DFT results

Formula, Space group, System, Theory, "Association energy ((La_{Hf}-Si_{Hf}) (q = 0) from La_{Hf} (q = 0) + Si_{Hf} (q = 0), positive means attraction) [eV]", "Association energy ((La_{Hf}-Si_{Hf}) (q = -1) from La_{Hf} (q = -1) + Si_{Hf} (q = 0), positive means attraction) [eV]"
monoclinic hafnium dioxide, "P2_1/c, No. 14", La–Si defect pair (La_{Hf}–Si_{Hf}), r2SCAN, 1.35, 0.84